First-principles data

Formula; Theory; Remark; Transition-state energy relative to the adsorbed reactant [eV]
SiCl3(ads) → SiCl2(ads) + Cl(ads) on Si-terminated TaSi2(10-12); RPBE//rev-vdW-DF2; -; 0.40
dissociation of adsorbed CCCHCO into adsorbed CHCC and CO on the Si-terminated CoSi2(111) surface; optB88-vdW//rev-vdW-DF2; the same calculation in rev-vdW-DF2 missed its lab check; 1.02